crystal, symmetry, method, remark, calculated band gap [eV]
SrAs2F12, Pm-3m, HSE06, -, 7.26
Hf3PbO8, P2, r²SCAN, -, 2.89
YbSrRb2As2, P-4m2, r2SCAN+rVV10, -, 0.11
Ga3ZnCa4, Pmm2, r²SCAN, -, 0.00
Fe2CeGeO6, C2/m, HSE06, -, 2.02
NpInLiCl6, P-31c, HSE06, -, 2.00
Bi2PdTi4, I4/mcm, r²SCAN, -, 0.00
PaNi2Cs2S4, C2/m, HSE06, -, 0.88
Rb6IBr5, C2/m, HSE06, -, 5.19
AlNiZnO4, C2/c, r2SCAN+U, -, 0.40
C30H24N10O2, P-1, HSE06, -, 2.96
pyrochlore Sn2Sm2O7, -, HSE06, 4f levels left out, 4.51
In5Ga6Sn, C2/m, r²SCAN, -, 0.00
KFr2I3, P-3m1, HSE06, -, 4.59
Mn2Fe7, P-3m1, HSE06, -, 0.00
Cu2OI, I-42d, HSE06, -, 0.00
Cs6SF4, Cmcm, HSE06, -, 3.19
CaPuP2O8, C2/m, HSE06, -, 2.74
PuNa2Se3, C2/m, HSE06, -, 1.29
Nb2W, I4/mmm, r²SCAN, -, 0.00
AgMg3(CO3)4, C2, HSE06, -, 1.49
YPS4, P21/c, r2SCAN+rVV10, -, 2.45
BaTeO4, I41/a, HSE06, -, 4.63
Sc14HfTi, Amm2, r²SCAN, -, 0.00